compound  system  functional  remark  E_seg relative to a substitutional site in bulk Cu (negative if bound) [eV]
P at the Σ11 (113)[1-10] symmetric tilt grain boundary in fcc Cu  substituting on the most open Cu site, one solute atom per 0.85 nm²  r²SCAN  this method missed its lab check  -0.06